Simulation summary

r2SCANh predicts that a neutral Ga-on-Al antisite (site 3 of 3) in Ga3Al3AsSb5 [P3m1] (36-atom cell) has a theoretical widest gap near the Fermi level of 0.824 eV and a theoretical gap between filled and empty levels of 0.824 eV.